Simulation summary

According to G0W0@ωB97X-D3(BJ)//ωB97X-D3(BJ), gaseous Mo(NtBu)F2 (name: (tert-butylimido)difluoromolybdenum) (remark: not checked against measurements) has an IE of occupied level 1, numbered from the top with degenerate levels merged of 8.5 eV, an IE of occupied level 2, numbered from the top with degenerate levels merged of 9.0 eV, an IE of occupied level 3, numbered from the top with degenerate levels merged of 10.4 eV, an IE of occupied level 4, numbered from the top with degenerate levels merged of 11.0 eV, an IE of occupied level 5, numbered from the top with degenerate levels merged of 12.9 eV and an IE of occupied level 6, numbered from the top with degenerate levels merged of 13.1 eV.